We ran r2SCAN meta-GGA on Be3GaAlSi6O18 (#163) (remark: with most of the surface rearranged) and found that its Wulff-averaged surface energy is 1.60 J/m², its fraction of the Wulff shape covered by the predominant {hkl} family is 50 %, its ECS flatness is 1, its equilibrium crystal shape (ECS) elongation is 1.08, its sphericity Ψ of the equilibrium particle shape is 0.94 and its nanoparticle formation energy (size 5 nm) is -2.814 eV/atom.
We ran r²SCAN+rVV10 on Bi2Se3 (P21/m) and found that its Wulff-averaged surface energy is 0.33 J/m², its fraction of the Wulff shape covered by the predominant {hkl} family is 44 %, its ECS flatness is 2.04, its equilibrium crystal shape (ECS) elongation is 1.1, its sphericity Ψ of the equilibrium particle shape is 0.82 and its nanoparticle formation energy (size 5 nm) is -0.306 eV/atom.
When K$_2$Mo$_6$Se$_3$S$_3$ (#147) is calculated with r²SCAN+rVV10, the Wulff-averaged surface energy is 0.42 J/m², the fraction of the Wulff shape covered by the predominant {hkl} family is 82 %, the ECS flatness is 1, the equilibrium crystal shape (ECS) elongation is 4.02, the sphericity Ψ of the equilibrium particle shape is 0.75 and the nanoparticle formation energy (size 5 nm) is -0.791 eV/atom.
When AlTi33N36 (P4mm) is calculated with r2SCAN meta-GGA, the Wulff-averaged surface energy is 0.41 J/m², the fraction of the Wulff shape covered by the predominant {hkl} family is 80 %, the ECS flatness is 8.18, the equilibrium crystal shape (ECS) elongation is 1 and the sphericity Ψ of the equilibrium particle shape is 0.48.
When hexagonal GeO$_2$ is calculated with r2SCAN meta-GGA (remark: with most of the surface rearranged), the Wulff-averaged surface energy is 1.10 J/m², the fraction of the Wulff shape covered by the predominant {hkl} family is 31 %, the equilibrium crystal shape (ECS) elongation is 1 and the sphericity Ψ of the equilibrium particle shape is 0.91.
We ran r²SCAN+U on Ruddlesden–Popper Sr$_3$Fe$_2$O$_5$F$_2$ and found that its Wulff-averaged surface energy is 0.78 J/m², its fraction of the Wulff shape covered by the predominant {hkl} family is 41 %, its ECS flatness is 1.69, its equilibrium crystal shape (ECS) elongation is 1 and its nanoparticle formation energy (size 5 nm) is -2.764 eV/atom.
When Li$_8$ThTe$_6$ (#148) is calculated with r²SCAN+rVV10, the Wulff-averaged surface energy is 0.41 J/m², the fraction of the Wulff shape covered by the predominant {hkl} family is 49 %, the ECS flatness is 1.15, the equilibrium crystal shape (ECS) elongation is 1, the sphericity Ψ of the equilibrium particle shape is 0.91 and the nanoparticle formation energy (size 5 nm) is -1.128 eV/atom.
When CdIn$_2$GeP$_4$ (#121) is calculated with r²SCAN+rVV10, the Wulff-averaged surface energy is 0.88 J/m², the fraction of the Wulff shape covered by the predominant {hkl} family is 45 %, the ECS flatness is 1, the equilibrium crystal shape (ECS) elongation is 1, the sphericity Ψ of the equilibrium particle shape is 0.95 and the nanoparticle formation energy (size 5 nm) is -0.081 eV/atom.
When NaSr$_3$CrRu$_2$ReO$_{16}$ (#115) is calculated with r2SCAN meta-GGA, the Wulff-averaged surface energy is 0.36 J/m², the fraction of the Wulff shape covered by the predominant {hkl} family is 76 %, the ECS flatness is 1 and the nanoparticle formation energy (size 5 nm) is -1.952 eV/atom.
We ran r2SCAN meta-GGA on TlLaThTiO6 (P4/nmm) and found that its Wulff-averaged surface energy is 0.23 J/m², its fraction of the Wulff shape covered by the predominant {hkl} family is 78 %, its ECS flatness is 8.17, its equilibrium crystal shape (ECS) elongation is 1, its sphericity Ψ of the equilibrium particle shape is 0.49 and its nanoparticle formation energy (size 5 nm) is -3.245 eV/atom.
We ran r2SCAN meta-GGA on SrRuO$_3$ (#63) and found that its Wulff-averaged surface energy is 1.22 J/m², its fraction of the Wulff shape covered by the predominant {hkl} family is 39 %, its ECS flatness is 1.01, its equilibrium crystal shape (ECS) elongation is 1.1, its sphericity Ψ of the equilibrium particle shape is 0.93 and its nanoparticle formation energy (size 5 nm) is -1.899 eV/atom.
When K$_2$Si$_4$O$_9$ (#2) is calculated with r2SCAN meta-GGA, the Wulff-averaged surface energy is 0.40 J/m², the fraction of the Wulff shape covered by the predominant {hkl} family is 42 %, the ECS flatness is 1, the equilibrium crystal shape (ECS) elongation is 2.77, the sphericity Ψ of the equilibrium particle shape is 0.73 and the nanoparticle formation energy (size 5 nm) is -2.765 eV/atom.
We ran r²SCAN+rVV10 on Y2Si2O7 (C2) and found that its Wulff-averaged surface energy is 0.78 J/m², its fraction of the Wulff shape covered by the predominant {hkl} family is 55 % and its nanoparticle formation energy (size 5 nm) is -3.385 eV/atom.
We ran r²SCAN+rVV10 on BaLa$_2$ZnSe$_5$ (#140) and found that its Wulff-averaged surface energy is 0.69 J/m², its fraction of the Wulff shape covered by the predominant {hkl} family is 38 %, its ECS flatness is 1.11, its equilibrium crystal shape (ECS) elongation is 1, its sphericity Ψ of the equilibrium particle shape is 0.96 and its nanoparticle formation energy (size 5 nm) is -1.890 eV/atom.
When Ba$_2$WRe$_2$O$_{12}$ (#2) is calculated with r2SCAN meta-GGA, the Wulff-averaged surface energy is 0.19 J/m², the fraction of the Wulff shape covered by the predominant {hkl} family is 60 %, the ECS flatness is 3.06, the equilibrium crystal shape (ECS) elongation is 1.22, the sphericity Ψ of the equilibrium particle shape is 0.71 and the nanoparticle formation energy (size 5 nm) is -2.370 eV/atom.
We ran r2SCAN meta-GGA on Sc2S3 (P-1) (remark: with most of the surface rearranged) and found that its Wulff-averaged surface energy is 0.27 J/m², its fraction of the Wulff shape covered by the predominant {hkl} family is 69 %, its ECS flatness is 4.06, its equilibrium crystal shape (ECS) elongation is 1.27, its sphericity Ψ of the equilibrium particle shape is 0.62 and its nanoparticle formation energy (size 5 nm) is -2.090 eV/atom.
When BaGeC (#71) is calculated with r²SCAN+rVV10, the Wulff-averaged surface energy is 0.72 J/m², the fraction of the Wulff shape covered by the predominant {hkl} family is 54 %, the ECS flatness is 2.49, the equilibrium crystal shape (ECS) elongation is 1.19, the sphericity Ψ of the equilibrium particle shape is 0.78 and the nanoparticle formation energy (size 5 nm) is -0.345 eV/atom.
When GaVO4 (C2/m) is calculated with r2SCAN meta-GGA, the Wulff-averaged surface energy is 0.52 J/m², the fraction of the Wulff shape covered by the predominant {hkl} family is 46 %, the ECS flatness is 1.77, the equilibrium crystal shape (ECS) elongation is 1.3, the sphericity Ψ of the equilibrium particle shape is 0.82 and the nanoparticle formation energy (size 5 nm) is -2.252 eV/atom.
When RbTa(PO$_4$)$_2$ (#147) is calculated with r2SCAN meta-GGA, the Wulff-averaged surface energy is 0.39 J/m², the fraction of the Wulff shape covered by the predominant {hkl} family is 52 %, the ECS flatness is 2.21, the equilibrium crystal shape (ECS) elongation is 1, the sphericity Ψ of the equilibrium particle shape is 0.76 and the nanoparticle formation energy (size 5 nm) is -2.615 eV/atom.
When spinel Li$_2$MgTi$_3$O$_8$ is calculated with GGA-PBEsol, the Wulff-averaged surface energy is 1.00 J/m², the fraction of the Wulff shape covered by the predominant {hkl} family is 82 %, the ECS flatness is 1, the equilibrium crystal shape (ECS) elongation is 1, the sphericity Ψ of the equilibrium particle shape is 0.95 and the nanoparticle formation energy (size 5 nm) is -2.822 eV/atom.
When RbCaAl3Si5O16 (P-1) is calculated with r²SCAN+rVV10, the Wulff-averaged surface energy is 0.73 J/m², the fraction of the Wulff shape covered by the predominant {hkl} family is 55 %, the ECS flatness is 2.5, the equilibrium crystal shape (ECS) elongation is 1.23, the sphericity Ψ of the equilibrium particle shape is 0.75 and the nanoparticle formation energy (size 5 nm) is -3.062 eV/atom.
We ran r²SCAN+rVV10 on HfGeSe (#129) and found that its Wulff-averaged surface energy is 0.89 J/m², its fraction of the Wulff shape covered by the predominant {hkl} family is 52 %, its ECS flatness is 2.48, its equilibrium crystal shape (ECS) elongation is 1, its sphericity Ψ of the equilibrium particle shape is 0.80 and its nanoparticle formation energy (size 5 nm) is -0.931 eV/atom.
When wurtzite AlAs (#186) is calculated with r²SCAN+rVV10, the Wulff-averaged surface energy is 0.98 J/m², the fraction of the Wulff shape covered by the predominant {hkl} family is 41 % and the ECS flatness is 1.
When ScTiSb (#129) is calculated with r2SCAN meta-GGA, the Wulff-averaged surface energy is 1.10 J/m², the ECS flatness is 1.24, the equilibrium crystal shape (ECS) elongation is 1 and the nanoparticle formation energy (size 5 nm) is -0.620 eV/atom.